DFT results

## Pt2ZnAl [P4/mmm]
r2SCAN results
average Bader charge of Pt: -1.42 e
average Bader charge of Zn: 0.61 e
average Bader charge of Al: 2.23 e